{"formula": "Cr3B4", "sg": "No. 71", "case": "element: B, temperature: 1200, vacancies: 2", "xc": "PET-OMat, by classical dynamics", "remark": "perhaps an upper limit", "log₁₀ of the boron self-diffusion coefficient (or its upper limit) from molecular dynamics with a universal machine-learning potential at 1200 K with 2% of B sites vacant [cm²/s]": -8.83}